First-principles data

Compound & Symmetry & System & Method & Result \\
\hline
Cu3RhCl6 & R-3 & - & r²SCAN & theoretical energy band gap 1.23 eV \\
tetragonal Mg$_2$Ir$_2$Al (001) surface & #139 & - & RPBE & ΔE_H (RPBE) 0.02 eV; ΔE$_{ads}$(CH$_3$) at the RPBE level 1.00 eV; relative adsorption energy E$_{ad}$(H) − E$_{ad}$(CH$_3$) at the RPBE level -0.98 eV \\
tetragonal LuCuAs$_2$ & #129 & - & r²SCAN & mean atomic volume 17.9 Å3/atom \\
monoclinic Ca$_3$H$_2$CO$_4$ & #5 & - & r²SCAN & magnetic moment per atom 0.00 μ_B/atom \\
hexagonal ScPd$_3$ & #194 & - & r²SCAN & formation enthalpy -0.85 eV per atom \\
trigonal Li$_2$Y$_2$Cu$_2$P$_3$ (0001) surface & #164 & - & r²SCAN & surface formation energy 0.51 J/m2 \\
trigonal Ru$_2$Os$_2$Ir$_3$ & #164 & - & r²SCAN & mean atomic volume 13.9 Å3/atom \\
3C-SiC & F-43m & Sc on Si's site & r²SCAN & full width at half maximum of the defect emission at 300 K 0.43 eV; defect Huang-Rhys factor S 4.9 \\